DFT (r2SCAN) predicts that a (100)-oriented Cu4 Mn1 S5 surface (I-4) (8.1-Å-thick slab) has a DOS within ~0.2 eV of EF of 0.484 states/eV per atom, a spin polarisation near the Fermi level of 35.37 % and a maximum site-projected spin moment of 2.548 Bohr magnetons.
DFT (r2SCAN) predicts that a (110)-oriented As2 Ni5 surface (Ibam) (10.3-Å-thick slab) has a DOS within ~0.2 eV of EF of 0.672 states/eV per atom.
r²SCAN+SOC gives a (110)-oriented Ti1 W2 surface (I4/mmm) (11.1-Å-thick slab) a DOS within ~0.2 eV of EF of 0.902 states/eV per atom.
DFT-PBEsol predicts that a (110)-oriented As2 Mo1 surface (Cmc21) (9.3-Å-thick slab) has a DOS within ~0.2 eV of EF of 0.636 states/eV per atom.
DFT (r2SCAN) gives a (001)-oriented Cu1 Ge2 Sr2 surface (C2/m) (9.9-Å-thick slab) a DOS within ~0.2 eV of EF of 0.783 states/eV per atom.
DFT (r2SCAN) gives a (110)-oriented Co5 Mn1 surface (P4/mmm) (10.3-Å-thick slab) (remark: doubtful) a DOS within ~0.2 eV of EF of 0.731 states/eV per atom.
DFT-PBEsol predicts that a (101) film of Zr2Ge (about 10 Å thick, with Fe for the outermost Ge) has a DOS within ~0.2 eV of EF of 0.948 states/eV per atom.
DFT-PBEsol predicts that the (10-10) surface of TiNb2Ru3 (P-3m1) (3.8 Å film) (remark: doubtful) has a DOS within ~0.2 eV of EF of 0.910 states/eV per atom.
GAM gives CrRh2 (P63/mmc) a DOS within ~0.2 eV of EF of 0.860 states/eV per atom.
HISS predicts that a (101)-oriented Ag1 Ge2 Hf1 surface (P4/nmm) (10.7-Å-thick slab) has a DOS within ~0.2 eV of EF of 0.452 states/eV per atom.
hybrid DFT (HSE06) predicts that a (110)-oriented Al4 Ni1 Rh5 surface (P4/mmm) (4.2-Å-thick slab) (remark: doubtful) has a DOS within ~0.2 eV of EF of 0.339 states/eV per atom and a spin polarisation near the Fermi level of -11.64 %.
r²SCAN+SOC gives a (010)-oriented Hf2 N2 Ti1 Zr1 surface (Amm2) (11.2-Å-thick slab) a DOS within ~0.2 eV of EF of 0.719 states/eV per atom.
DFT (r2SCAN) gives Co7 Ir1 (R-3m) a DOS within ~0.2 eV of EF of 0.803 states/eV per atom, a spin polarisation near the Fermi level of -63.37 % and a maximum site-projected spin moment of 2.022 Bohr magnetons.
DFT-PBEsol predicts that a (10-10)-oriented Ga2 In1 Rh1 Sc4 surface (R-3m) (5.5-Å-thick slab) (remark: doubtful: this method may have relaxed the cell to another structure than the given one) has a DOS within ~0.2 eV of EF of 0.904 states/eV per atom.
DFT (r2SCAN) predicts that the (11-20) surface of HfAuAl (P-6m2) (8.8 Å film) has a DOS within ~0.2 eV of EF of 0.835 states/eV per atom.
DFT (r2SCAN) gives a (0001)-oriented Fe2 Ir3 surface (R-3m) (10.6-Å-thick slab) a DOS within ~0.2 eV of EF of 1.114 states/eV per atom, a spin polarisation near the Fermi level of -19.05 % and a maximum site-projected spin moment of 3.261 Bohr magnetons.